DFT results

[PBEsol ΔSCF on r2SCAN geometries] HfZrO4 in Pc, interstitial N, polar orthorhombic phase, Hf and Zr in alternate (001) planes, charge -3, on the O site with 2 Zr at 2.04 to 2.16 Å and 1 Hf at 2.13 Å, atom: N with 2 Hf at 2.07 to 2.14 Å, 2 Zr at 2.10 to 2.24 Å and 4 O at 2.32 to 2.53 Å, part of the defect (remark: such values missed their lab check; metastable, as the same atoms form a lower defect): core-level N 1s binding-energy shift (relative to N on O's site at charge -1) = -0.56 eV
[r2SCAN+rVV10//rev-vdW-DF2] formation of OH* and Cl* from HCl* and O* on the Ni-terminated (100) facet of delta-Ni₂Si (axis convention b < a < c) (remark: not checked against measurements): reaction energy (each species adsorbed separately) = -1.26 eV
[r2SCAN+rVV10] a bilayer of WSSe (S-W-Se from the bottom) on MoSSe (Se-Mo-S from the bottom) in AbA CaC stacking, sites lettered from the bottom, anions in capitals, strained to a common lattice (remark: not checked against measurements): valence band maximum relative to the vacuum above (at Γ) = -4.777 eV, share of the valence band maximum on layer 1 from the bottom = 46 %, share of the valence band maximum on layer 2 from the bottom = 54 %, conduction band minimum relative to the vacuum above (at K) = -3.762 eV, share of the conduction band minimum on layer 1 from the bottom = 100 %, share of the conduction band minimum on layer 2 from the bottom = 0.00 %
[r2SCAN molecular dynamics] fluorinated (1̄11) facet of m-HfO₂ carrying 18.3 F per nm², one impact of a neutral 15 eV Ar atom, incident along the normal, aimed at a point 0.1 Å from the middle of the widest gap between the top atoms, on a line that passes 1.73 Å from F 1.0 Å above the top and 1.85 Å from F 0.3 Å above the top, slab at 0 K, depths below the host's highest atom, negative above it (remark: the total energy wasn't well conserved; one trajectory, not a mean): kinetic energy of the projectile (at 1.3 fs) = 15.03 eV, kinetic energy of the projectile (at 8.9 fs) = 15.02 eV, kinetic energy of the projectile (at 16.6 fs) = 14.65 eV, kinetic energy of the projectile (at 24.5 fs) = 12.85 eV, kinetic energy of the projectile (at 33.5 fs) = 5.88 eV, kinetic energy of the projectile (at 37.7 fs) = 1.96 eV
[r2SCAN+rVV10//rev-vdW-DF2] reaction NiCp2* → Ni(cyclo[CCHCHCHCH])(Cp)* + H* on Ni/Si-terminated NiSi(111) (remark: the same calculation in rev-vdW-DF2 missed its lab check): activation barrier from the adsorbed reactant = 0.92 eV, energy of the transition state relative to the gas-phase reactant = -0.85 eV
[PBE0-D3(BJ)/SMD//B3LYP-D4 with 12 explicit outer waters] formation of [Ta(O₂)₂(OH)(H₂O)₃] and H₂O from [Ta(O₂)(OH)₃(H₂O)₂] and H₂O₂ in aqueous solution, ligand, in any protonation state: peroxide (remark: not checked against measurements, and ωB97M-V/SMD's mean absolute error on binding constants is 1.8 log units): log10 of the equilibrium constant at 25 °C = 6.1
[ωB97M-V//ωB97X-D3(BJ)] gaseous CBrI, name: bromoiodomethylene: C 2p share of the orbital emptied by vertical ionization = 36 %, I 5p share of the orbital emptied by vertical ionization = 26 %, Br 4p share of the orbital emptied by vertical ionization = 19 %, C 2s share of the orbital emptied by vertical ionization = 17 %, root-mean-square radius of the orbital emptied by vertical ionization = 1.9 Å
[rev-vdW-DF2] H₂O adsorbed at the bare (100) face of cubic TaN, distorted, not dissociated, surface concentration 0.65E14 cm-2 (remark: the same calculation in r2SCAN+rVV10 missed its lab check; the thin slab distorts; the surface is metastable, as it has a lower form; at best metastable, as a reacted form is lower in r2SCAN+rVV10): adsorption energy (negative if bound) = -0.91 eV